formula	space group	theory	remark	bulk modulus [GPa]
Pb2SnO6	No. 12	DFT (PBEsol)	-	86
Zn4NiRh2	No. 139	DFT (PBEsol)	-	158
Zr3Ti	Pm-3m	DFT (PBEsol)	-	100
GaCo2Ru	No. 225	DFT (PBEsol)	-	220
Pt3NiRu4P4	No. 215	hybrid DFT (HSE06)	-	264
Zn3Se2O	No. 36	PET-MAD-S 1.6+D3(BJ) (machine-learned potential)	-	86
Cu2Ba2O3	No. 12	MACE-MPA-0+D3(BJ) (machine-learned potential)	-	45
AlSr	No. 63	DFT (PBEsol)	-	30
AlCu2Sr	No. 166	PET-MAD-S 1.6 (machine-learned potential)	-	53
MgCd3S3Se	No. 160	PET-OMat-S (machine-learned potential)	-	51
monoclinic aluminum niobate	-	DFT (PBEsol)	-	187
Ni2TaTi3	No. 42	EAM (force field)	-	139
CuNiGe	No. 38	DFT (PBEsol)	-	140
SnCd4Te5	No. 139	MACE-MPA-0 (machine-learned potential)	-	42
CuAg3In2	P2/m	DFT (PBEsol)	doubtful: it relaxed to a cell whose proportions differ from the given one's by over 8%	98
Ru2WV3	No. 123	DFT (PBEsol)	-	272